Calculated properties

Compound  Space group  System  Method  Result
Co2La3N6  I4/mmm  -  SOGGA  D(E) averaged from about 0.4 eV below to about 0.4 eV above EF 0.762 states/eV per atom; degree of spin polarisation around EF -17.72 %; maximum local spin moment 0.601 μ_B
6H-Ba3O9SrTa2  -  +2.4% biaxial strain in the (0001) plane, other dimensions held  DFT (r2SCAN)  electron band mass 1.22 m_0